Crystal, System, Functional, Remark, (0/−) level's depth below the conduction band minimum [eV], (−/2−) level's depth below the conduction band minimum [eV], (0/−) level relative to the valence band maximum [eV], (−/2−) level relative to the valence band maximum [eV]
interstitial O in amorphous In-Ga-Zn-O with an In:Ga:Zn atomic ratio of 2:3:1, "site hosting a peroxide anion at net defect charge 0, cation–O distances 2.09 Å (Ga), 2.26 and 2.42 Å (both In) for one atom, 2.18 and 2.28 Å (both In) for the other", HSE, "a learned potential made the glass; not checked against measurements, and a related check on crystals missed; a single hole may be bound too weakly; one site in one model; includes a lasting rearrangement of the glass; a lower form of another sort isn't counted", 0.74, 1.70, 2.09, 1.13